First-principles data

| Formula | Space group | Case | Functional | Result |
|---|---|---|---|---|
| intermetallic Ti3Pt4 | I4/mmm, No. 139 | +1.6% uniaxial strain along [100], other dimensions held | PET-MAD-S 1.6 (machine-learned potential) | frequency of the lowest Γ-point optical mode (negative values denote imaginary frequencies) 54.54 cm^-1 |
| AuGeAs2 | C2/m, No. 12 | +3% biaxial strain in the (100) plane | r²SCAN | frequency of the lowest Γ-point optical mode (negative values denote imaginary frequencies) 41.68 cm^-1 |
| AuRhO2 (gold rhodium oxide) | P63/mmc, No. 194 | - | GGA-PBEsol | frequency of the lowest Γ-point optical mode (negative values denote imaginary frequencies) 44.36 cm^-1 |
| SrOF | C2/m, No. 12 | on the lattice of CaOF | GGA-PBEsol | frequency of the lowest Γ-point optical mode (negative values denote imaginary frequencies) 45.11 cm^-1; average electronic part of the relative permittivity 2.855; long-wavelength index of refraction (isotropic average) 1.690 |
| HfMoSe3Te | P3m1, No. 156 | - | rVV10 | frequency of the lowest Γ-point optical mode (negative values denote imaginary frequencies) 18.98 cm^-1 |
| TiWP2 (titanium tungsten phosphide) | P-3m1, No. 164 | - | optB88-vdW | frequency of the lowest Γ-point optical mode (negative values denote imaginary frequencies) 192.1 cm^-1 |
| Zr4GaSiC2 | P-6m2, No. 187 | - | GGA-PBEsol | frequency of the lowest Γ-point optical mode (negative values denote imaginary frequencies) 75.97 cm^-1 |
| intermetallic Ti4PdHg | P4/mmm, No. 123 | - | HSE | frequency of the lowest Γ-point optical mode (negative values denote imaginary frequencies) 80.29 cm^-1 |
| Sn2TaSe4Te2 | C2/m | -0.5% biaxial strain in the (001) plane | rVV10 | frequency of the lowest Γ-point optical mode (negative values denote imaginary frequencies) -78.80 cm^-1 |
| intermetallic CaRuNiGa2 | I-4m2, No. 119 | - | HSEsol | frequency of the lowest Γ-point optical mode (negative values denote imaginary frequencies) 117.8 cm^-1 |
| LiIn2SbTe2 | I-4m2 | - | GGA-PBEsol | frequency of the lowest Γ-point optical mode (negative values denote imaginary frequencies) 36.03 cm^-1 |
| SnSi3CGe3 | R3m, No. 160 | - | GGA-PBEsol | frequency of the lowest Γ-point optical mode (negative values denote imaginary frequencies) 57.96 cm^-1 |